DFT results

At the HSE06 level, TaMo₆Cr in Cmmm, orthorhombic shows an energy of formation of 0.12 eV per atom.